Simulation summary

Q: What does linear response in r²SCAN give for Hf6N8Ta (Fm-3m, cubic)?
A: The electron-phonon coupling λ is 0.89.

Task: estimate the r²SCANh result for Cu3Li2Na3O12Ti4 (C2/m, monoclinic).
Answer: static dielectric constant 22.9

Task: estimate the HSE06 result for La3O7Ta (Pnma, orthorhombic) (temperature: 300).
Answer: lattice thermal conductivity in its best direction at 300 K by the Boltzmann equation in HSE06 3.00 W/(m K), mean lattice thermal conductivity with one isotope of each element at 300 K by the Boltzmann equation in HSE06 2.45 W/(m K), share of the heat-carrying phonons' scattering that is by four-phonon collisions at 300 K by the Boltzmann equation in HSE06 12.1 %, free path beyond which half of the heat is carried at 300 K by the Boltzmann equation in HSE06 15.6 nm, lattice thermal conductivity along a at 300 K by the Boltzmann equation in HSE06 3.00 W/(m K) and lattice thermal conductivity along b at 300 K by the Boltzmann equation in HSE06 2.28 W/(m K)

Q: What does r²SCANh give for YAgMgTe3 (R3m)?
A: The formation energy is -1.12 eV/atom.

Task: estimate the PET-OMAD, anharmonic (SCPH), static frequency at 300 K, on a structure that the potential relaxed and DFT didn't result for SrAs (P-62m) (temperature: 300).
Answer: static frequency of the lowest optical mode at Γ at 300 K by SCPH in a learned potential 85 cm⁻¹

Task: estimate the PBEsol result for V2BS (P63/mmc).
Answer: shear modulus 144 GPa and Young's modulus 350 GPa

Task: estimate the HSE06+D3 result for SSi2 (P6_3/mmc, hexagonal).
Answer: volume 21.3 Å³/atom

Q: What does r2SCAN give for the (11-22) facet of B2ReRu (P-6m2, hexagonal)?
A: The work function is 4.32 eV.